Computed values

r2SCAN+rVV10 predicts that Lu2O2(SO4) (C2/c) has a total magnetic moment per atom of 0.00 μB per atom. r2SCAN gives a (10-10)-oriented NiAs-type BiRh surface (#194) a work function Φ of 4.37 eV. r2SCAN+U gives NiMnO<sub>5</sub>P (#15) a calculated minimum direct band gap of 1.01 eV. r2SCAN with independent particles and G0W0's gap, where absorption reaches 1 per μm predicts that BaSi<sub>6</sub>ON<sub>8</sub> (#58) (gap: G0W0, wavelength: 589, thickness: 500) (remark: by direct transitions alone, 0.63 eV above the indirect gap) has an absorption onset (α = 1 μm⁻¹) of 6.30 eV. r2SCAN predicts that Al<sub>3</sub>Co<sub>4</sub>Fe (#229) has a calculated density of 6.85 g cm⁻³, a formation energy with respect to competing phases of 35 meV per atom, a cohesive energy of 4.72 eV/atom and a DOS at the Fermi level of 0.37 per eV per atom. HSE06, on r2SCAN+rVV10's cells gives AlNaK<sub>2</sub>P<sub>2</sub> (#72) a dE_g/dP (HSE06) of 203.6 meV per GPa. r2SCAN gives GaY<sub>3</sub>Ge (#26) a V/N of 24.9 A^3/atom. r2SCAN+U gives MnK<sub>2</sub>Cl<sub>4</sub> (#24) a calculated density of 1.80 g cm⁻³ and a formation energy with respect to competing phases of 126 meV per atom. r2SCAN gives LaCuP (P63/mmc) a shear modulus of elasticity of 67 GPa and a Young's modulus (Y) of 166 GPa. the RPA on formation and cohesion (on PBEsol's orbitals) gives YAuSn (P63mc) a RPA atomization energy per atom of 4.36 eV/atom. HSE06 gives AlLiTe<sub>2</sub> (#33) a calculated E<sub>g</sub> of 3.12 eV. HSE06 gives AgBa<sub>2</sub>LiP<sub>2</sub> (#187) a calculated minimum direct band gap of 1.37 eV, a calculated density of 4.85 g cm⁻³ and a formation energy with respect to competing phases of 0 meV per atom. PBEsol predicts that Ga<sub>3</sub>Ta<sub>5</sub>Ti<sub>2</sub>C<sub>4</sub> (#194) has an E<sub>f</sub> of -0.71 eV/atom. r2SCAN gives Pd<sub>6</sub>GeSi<sub>2</sub> (#189) a bulk modulus B of 180 GPa. HSEsol predicts that Cs<sub>2</sub>SbBr<sub>6</sub>Cl (#225) has a calculated minimum direct band gap of 1.79 eV, a calculated density of 4.19 g cm⁻³ and a formation energy with respect to competing phases of 69 meV per atom. r2SCAN predicts that IrCaSi<sub>3</sub> (#107) has a N_Si,p(E<sub>F</sub>) of 0.186 per eV per atom of any kind. r2SCAN predicts that Fe<sub>2</sub>YSrO<sub>5</sub> (#123) has a calculated minimum direct band gap of 0.57 eV. r2SCAN+rVV10 predicts that Tc<sub>3</sub>CsTe<sub>6</sub> (#2) has an E<sub>f</sub> of -0.41 eV/atom. HSE06 predicts that Be<sub>2</sub>BrCl<sub>3</sub> (#5) has an E<sub>f</sub> of -1.43 eV/atom. r2SCAN predicts that LaKCs<sub>2</sub>Cl<sub>6</sub> (#225) has a V/N of 37.8 A^3/atom. r2SCAN gives FeMn<sub>4</sub>H (#139) (remark: the magnetic order is undecided) a maximum on-site magnetic moment of 3.38 μ_B, a spontaneous magnetization of 0.51 T and an unsigned degree of spin polarisation at E<sub>F</sub> of 30 %. r2SCAN+rVV10 gives Al<sub>2</sub>BaS<sub>4</sub> (#40) a calculated density of 3.01 g cm⁻³, a formation energy with respect to competing phases of 13 meV per atom and a cohesive energy of 4.87 eV/atom. r2SCAN+rVV10 gives NaOH (#11) a shear modulus of elasticity of 20 GPa and a Young's modulus (Y) of 51 GPa. HSE06 gives Ta<sub>2</sub>HfCaO<sub>8</sub> (#3) a calculated E<sub>g</sub> of 5.83 eV.